DFT results

MgCu2-type W2Zr by DFT-r2SCAN => ħω_ph at 50% of cumulative ρ(77 K) 18 meV
Pt2MgCa2 [Immm] by DFT-r2SCAN => ħω_ph at 50% of cumulative ρ(77 K) 9.9 meV
Sn2Se3 [P-3m1] by DFT-r2SCAN => ħω_ph at 50% of cumulative ρ(77 K) 7.9 meV
InRh2La2 [P4/mbm] by DFT-r2SCAN => ħω_ph at 50% of cumulative ρ(77 K) 7.2 meV
AgLaCaSi3 [Fmmm] by DFT-r2SCAN => ħω_ph at 50% of cumulative ρ(77 K) 14 meV
tetragonal zirconium trialuminide by DFT-r2SCAN => ħω_ph at 50% of cumulative ρ(77 K) 21 meV
Nb3AsTe3 [P6_3/m] by PBEsol with spin–orbit coupling => ħω_ph at 50% of cumulative ρ(77 K) 13 meV
V2GeC [P6_3/mmc] by DFT-r2SCAN => ħω_ph at 50% of cumulative ρ(77 K) 19 meV